Computed values

monoclinic InIrSr2O6 (C2/m) by vdW-DF2 → density of states within about 0.4 eV of the Fermi level 0.460 states/eV per atom, spin polarisation near the Fermi level -44.17 %, largest spin moment on one atom 0.982 μB
cubic PbY3C (Pm-3m) by HSE → density of states within about 0.4 eV of the Fermi level 0.388 states/eV per atom
hexagonal GaIr3Y2 (P6_3/mmc) by r²SCAN → density of states within about 0.4 eV of the Fermi level 0.583 states/eV per atom
Pd4CuIn3 (P4/mmm), Pt substituting for Pd (8-fold site), 1 in 16 by GGA-PBEsol → density of states within about 0.4 eV of the Fermi level 0.335 states/eV per atom
tetragonal Al4Mg8Ba (I4/mmm) by GGA-PBEsol → density of states within about 0.4 eV of the Fermi level 0.402 states/eV per atom
Zr3O2Se3Te (Cm) by rev-vdW-DF2 → density of states within about 0.4 eV of the Fermi level 0.190 states/eV per atom
La2Pt8Cu2AlGa3 (Pm) by GGA-PBEsol → density of states within about 0.4 eV of the Fermi level 0.422 states/eV per atom, energy of mixing from LaPt4CuAl2 and LaPt4CuGa2 in the R-3m structure -0.607 meV/atom
triclinic NbTa3Ti4C8 (P-1), substitutional Si impurity at the C site (site 4 of 4), substituted fraction x = 1/16 by GGA-PBEsol → density of states within about 0.4 eV of the Fermi level 0.319 states/eV per atom
SrGe3 (I4/mmm) by vdW-DF3-opt1 → density of states within about 0.4 eV of the Fermi level 0.428 states/eV per atom
monoclinic ZnNi2Co3Si9 (C2/c), distant pair by BEEF-vdW → density of states within about 0.4 eV of the Fermi level 0.320 states/eV per atom
monoclinic NbSi2C3 (Cm), substitutional N impurity at the C site (next to 2 Nb and 2 Si), substituted fraction x = 1/15 by DFT-LDA → density of states within about 0.4 eV of the Fermi level 0.341 states/eV per atom
monoclinic NiTiSi4 (C2/m), neutral Ni vacancy, 36 atoms per supercell by WC → density of states within about 0.4 eV of the Fermi level 0.382 states/eV per atom